| Formula | Symmetry | System | Method | Result |
|---|---|---|---|---|
| tetragonal Ag4Au4Sn | No. 139 | - | OFR2 | density of states N(E) averaged over approximately EF ± 0.2 eV 0.276 states/eV per atom |
| tetragonal As2CdPb | No. 122 | - | HSE06 hybrid DFT | computed band gap 0.00 eV |
| tetragonal Se4Sn5 | No. 87 | - | SevenNet-0 (machine-learned potential) | volume 29.8 A^3/atom |
| monoclinic BiNa2S2ScSe2 | No. 10 | (001) in-plane biaxial strain of +1.5% | DFT (PBEsol) | reciprocal of the direction-averaged inverse hole effective mass 0.391 m_0; median of the energy distribution of optical transitions 4.006 eV; E(ε) − E(0) 3.119 meV atom⁻¹; average in-plane normal stress (+ tensile, − compressive) 1.502 GPa |